Calculations on a neutral yttrium monovacancy in AsPt5Y (space group P4/mmm) (28-atom supercell, elemental reference states) with HSE06 hybrid DFT (remark: doubtful: it includes the strain energy of another functional's geometry) yield a ΔEf of 5.9 eV.